DFT results

compound & symmetry & case & functional & remark & result \\
\hline
zinc-blende boron phosphide & F4̄3m & Ba-for-B substitution (Ba_B) & r2SCAN & - & unpaired electrons (charge +1) 0.0; unpaired electrons (charge 0) 1; unpaired electrons (charge -1) 0.0; local moment on the Ba atom (charge 0, in its PAW sphere) 0.01 μB \\
CaF₂ (calcium fluoride) & Fm3̄m & Zr-for-Ca substitution (Zr_Ca) & r2SCAN & the spin is unsure & unpaired electrons (charge -2) 2 \\